Calculated properties

Hg4SSe3 (Pmn21), tellurium substituting for selenium (site 2 of 2), sublattice concentration 1/12
functional: MS1
remark: doubtful: it includes the strain energy of another functional's geometry
energy of substitution: 0.03 eV